Calculated properties

One CH4 molecule in densified amorphous SiO2 (at one cell's bottleneck, in a ring of 10 Si and 10 O atoms, centred 2.04 Å from the nearest atom of the undisturbed glass, closest contact H to O 2.18 Å) was studied in r2SCAN+rVV10 (remark: the glass is a bond-switching model), where its jump length across the barrier equals 4.5 Å, its max net atomic shift over the hop (glass atoms only) equals 0.5 Å, its activation energy for that single hop out of the shallower well (coarser computational settings) equals 1.22 eV and its single-jump Ea from the more stable side (coarser settings) equals 2.26 eV.